TmY2O3BrCl2 in P-3m1 by r2SCAN+D4 → density 5.13 g/cm³, energy above competing phases 9 meV/atom
Rb2Ra5Pd2Te2 in P-3m1, trigonal by r2SCAN+rVV10 → density 5.02 g/cm³, energy above competing phases 81 meV/atom, cohesive energy 3.00 eV/atom, states at Fermi level 0.55 per eV per atom
IrTe3 in P21/c by r2SCAN+rVV10 → density 9.36 g/cm³, energy above competing phases 16 meV/atom, cohesive energy 4.05 eV/atom; vs measured: IrTe3 (phase not stated): density 9.5 g/cm³ (298 K)
Cu3ScS4 in I-42m, tetragonal by DFT-r2SCAN → density 3.93 g/cm³, energy above competing phases 123 meV/atom, cohesive energy 4.21 eV/atom, states at Fermi level 0.69 per eV per atom
Cs2Cl in R-3m, rhombohedral by vdW-DF3-opt2 → density 2.75 g/cm³, energy above competing phases 68 meV/atom, states at Fermi level 0.43 per eV per atom
MgVN2 in P2/c, monoclinic by DFT-r2SCAN → density 4.56 g/cm³, energy above competing phases 28 meV/atom, cohesive energy 5.17 eV/atom
Cd2TiNbO6 in R-3 by DFT-r2SCAN → density 5.18 g/cm³, energy above competing phases 31 meV/atom, cohesive energy 5.45 eV/atom
RbKHfTaON3 in R3m, rhombohedral by DFT-r2SCAN → density 7.75 g/cm³, energy above competing phases 116 meV/atom, cohesive energy 5.66 eV/atom